Calculated properties

Q: What does MACE-MPA-0 (machine-learned potential) give for Sc8Se3S3 (space group C2/m)?
A: The bulk modulus is 73 GPa.

Task: estimate the SevenNet-0 (machine-learned potential) result for CoSn4 (space group P4/nbm).
Answer: volume 23.2 Å³/atom

Q: What does HSE06 hybrid DFT give for gold at the gallium position in spinel ZnGa$_2$O$_4$ (doped with 12.5% gold) (remark: doubtful)?
A: The computed widest gap near the Fermi level is 1.554 eV.

Q: What does r2SCAN meta-GGA give for a neutral missing gold atom in Ti4AuInN2 (space group P-6m2) (32-site supercell)?
A: The density of states within about 0.4 eV of the Fermi level is 0.547 states/eV per atom.

Q: What does DFT-LDA give for copper at the tin position (site 1 of 2) in CdSn$_3$Te$_4$ (space group P4/mmm, no. 123) (substituted fraction x = 1/12)?
A: The density of states within about 0.4 eV of the Fermi level is 0.300 states/eV per atom.

Q: What does DFT (PBEsol) give for the (001) surface plane of FeCo$_2$ (space group C2/m, no. 12) (film thickness 11.9 Å)?
A: The magnetic moment is 2.04 μB/atom.

Q: What does r2SCAN meta-GGA give for the (110) surface plane of Mg$_5$NiZn$_4$ (space group P4/mmm, no. 123) (film thickness 9.0 Å) (remark: doubtful: the cells may differ in a second way, such as a distortion that only some of them made, so their differences needn't come from the stated change)?
A: The work function is 3.88 eV.

Q: What does DFT-LDA give for the (100) surface of Mn3Zn2Ga2 (space group C2/m) (13.4 Å film)?
A: The magnetic moment is 1.23 μB/atom.

Task: estimate the PBEsol+DMFT result for CuAl2-type FeSn$_2$ (remark: not the ground state).
Answer: largest lasting moment of a d shell in the paramagnet 1.186 μB and largest instantaneous moment of a d shell 2.009 μB

Task: estimate the DFT (PBEsol) result for Fe$_3$Ni$_4$ (space group Immm, no. 71).
Answer: computed band gap 0.00 eV

Q: What does HSE06 hybrid DFT give for Pb substituting for In (site 1 of 2) in In2Al5As7 (space group R3m) (1 in 6) (remark: doubtful)?
A: The computed widest gap near the Fermi level is 0.639 eV, the net spin moment of the cell is 0.998 μB and the largest spin moment on one atom is 0.141 μB.

Q: What does r2SCAN meta-GGA give for Bi substituting for Te (site 1 of 3) in Sr6SeTe5 (space group C2/m) (1 in 15)?
A: The substitution energy is 2.91 eV.